Calculated properties

formula & space group & functional & θ_D from the mean sound velocity [K] \\
\hline
ScRh2Ni & P4/mmm, tetragonal & GGA-PBEsol & 427.4 \\
MoB3 & C2/m, monoclinic & GGA-PBEsol & 874.9 \\
TaPd3 & Pmmn, orthorhombic & HSE06 hybrid DFT & 320.5 \\
ordered Ge0.75Si0.25O2 & C2/m, monoclinic & r2SCAN meta-GGA & 847.5 \\
ordered Mg0.5Zn0.5Se & R3m, rhombohedral & GGA-PBEsol & 249.9 \\
CuCoS2 & P2_1/m, monoclinic & GGA-PBEsol & 353.6 \\
MgZn2S2Se & P3m1 & GGA-PBEsol & 308.9 \\
ordered Ba0.5Sr0.5LaPt4 & Immm, orthorhombic & GGA-PBEsol & 169.3 \\
Hg2SiSe4 & I-4, tetragonal & GGA-PBEsol & 183.3 \\
Sr3Se2Te & P-3m1 & DFT-LDA & 252.8 \\
SrCa2P2 & P-3m1, trigonal & GGA-PBEsol & 322.2 \\
Al3PAsSb & Cm, monoclinic & PET-OMat-S (machine-learned potential) & 371.7 \\